## LaZn3Ga4 intermetallic (space group No. 123)
r2SCAN results
optical absorption per unit volume of a small spherical particle in water between 400 and 700 nm: 10 μm²/μm³
optical absorption per unit volume of a small spherical particle in water between 700 and 1350 nm: 4.0 μm²/μm³

## sodium protactinium chloride (Na3PaCl7) (space group No. 8)
r2SCAN+rVV10 results
per-atom electron population of the occupied Pa(6d) states: 2.1
per-atom electron population of the occupied Pa(5f) states: 1.8
occupied Pa 5f band center relative to the valence band maximum: -1.55 eV
per-atom electron population of the occupied Cl(3p) states: 5.5
occupied Cl 3p band center relative to the valence band maximum: -3.86 eV

## potassium cerium dysprosium sulfide (K3CeDy3S8) (space group No. 166)
r2SCAN+rVV10 shifted to the HSE06 gap results
remark: 4f levels left out
theoretical offset of the absorption onset above the band gap: 0.33 eV
photon energy at which the direct absorption coefficient reaches 10 μm⁻¹: 3.17 eV
direct absorption coefficient at 589 nm: 0.00 per μm
ideal solar cell efficiency for a 0.5 μm thick absorber with direct absorption only: 6.6 %

## scandium cobalt tin boride (Sc2Co5SnB2) (space group No. 127)
r2SCAN results
mean Sc Bader volume: 9.7 Å^3
mean Co Bader volume: 12.7 Å^3
mean Sn Bader volume: 17.5 Å^3
mean B Bader volume: 8.6 Å^3